{"compound": "AuCoF6", "space_group": "P-1", "method": "r2SCAN+rVV10", "volume [Å³/atom]": 13}
{"compound": "Ta2CN", "space_group": "P-6m2", "system": "Si on the C site, sublattice concentration 1/8", "method": "r²SCAN", "density of states within about 0.4 eV of the Fermi level [states/eV per atom]": 0.529}
{"compound": "Hf2TiSiC4", "space_group": "P3m1", "system": "(11-20) face, 5.1-Å-thick slab", "method": "HSE06", "calculated band gap [eV]": 0.8}
{"compound": "CaYS2", "space_group": "R-3m", "system": "Mg substituting for Ca, 1 in 7", "method": "HSE06", "density of states within about 0.4 eV of the Fermi level [states/eV per atom]": 0.292}
{"compound": "Mg2Pb3S3Se2", "space_group": "C2/m", "system": "As on the S site (next to 3 Mg and 3 Pb), sublattice concentration 1/9", "method": "PET-OMAD-S (machine-learned potential)", "substitution energy [eV]": 1.8}
{"compound": "AgCd2GaTe4", "space_group": "Pm", "method": "vdW-DF2", "calculated band gap [eV]": 0.0}
{"compound": "PtTeCl2", "space_group": "P-1", "system": "freestanding sheet, 4 layers thick", "method": "r2SCAN+rVV10", "cleavage energy [J/m2]": 0.3}
{"compound": "GaSn2Sb", "space_group": "I-42d", "system": "(110) surface, 9.0 Å film", "method": "HSEsol", "remark": "doubtful: it includes the strain energy of another functional's geometry", "surface energy [J/m2]": 0.7}
{"compound": "Ti6CSb", "space_group": "R-3", "system": "Bi substituting for Sb, 1 in 4", "method": "PBEsol", "substitution energy [eV]": 1.0}
{"compound": "1T-hafnium disulfide", "space_group": "P-3m1", "system": "Er on the Hf site, sublattice concentration 1/9", "method": "rVV10", "remark": "doubtful", "net spin moment of the cell [μB]": 2.888, "largest spin moment on one atom [μB]": 2.813}
{"compound": "PdNiCu2", "space_group": "R-3m", "system": "(10-10) face, 6.7-Å-thick slab", "method": "PBEsol", "surface energy [J/m2]": 2.0}
{"compound": "CdSbI", "space_group": "P2_1/m", "system": "freestanding sheet, 2 layers thick", "method": "HSE06+D3(BJ)", "calculated smallest direct gap [eV]": 0.852}